DFT results

[collision-limit rate theory on ωB97M-V//ωB97X-D3(BJ)] gas-phase ligand-exchange reaction HfH2I2 + SiH4 → HfH3I + SiH3I (remark: not checked against measurements; no saddle was found, and the real rate may be far lower; a second search found a slower path, over a saddle): log10 rate constant (upper bound, cm3 molecule-1 s-1, 100 °C, high-P limit) = -26.1, log10 rate constant (upper bound, cm3 molecule-1 s-1, 200 °C, high-P limit) = -22.3, log10 rate constant (upper bound, cm3 molecule-1 s-1, 300 °C, high-P limit) = -19.9, log10 rate constant (upper bound, cm3 molecule-1 s-1, 400 °C, high-P limit) = -18.1
[collision theory for hard spheres 5 Å across] F + Sn(CH3)4 → HF + Sn(CH2)(CH3)3 (abstraction, gas phase) (remark: not checked against measurements; no saddle was found, and the real rate may be far lower): log10 rate constant (upper bound, cm3 molecule-1 s-1, 100 °C, high-P limit) = -9.3, log10 rate constant (upper bound, cm3 molecule-1 s-1, 200 °C, high-P limit) = -9.2, log10 rate constant (upper bound, cm3 molecule-1 s-1, 300 °C, high-P limit) = -9.2, log10 rate constant (upper bound, cm3 molecule-1 s-1, 400 °C, high-P limit) = -9.1